reaction N2H4* + O* → NH2NH* + OH* on Mo(110) precovered with 10.7 O per nm², surface cell area 1.12 nm²; r2SCAN+rVV10//rev-vdW-DF2 (remark: the same calculation in rev-vdW-DF2 missed its lab check on clean surfaces' barriers; the layer has a lower arrangement that the search missed; the layer rearranges into a higher form than its reference, and a lower one may exist); barrier height from the separately adsorbed reactants 1.33 eV; activation energy of the reverse reaction from the separately adsorbed products 1.63 eV; TS energy shift, covered minus clean surface, gas-referenced 0.84 eV
*CH2C(O)O + *O → *CHC(O)O + *OH on Ru(10-11); r2SCAN+rVV10//rev-vdW-DF2 (remark: the same calculation in rev-vdW-DF2 missed its lab check); barrier height from the separately adsorbed reactants 1.77 eV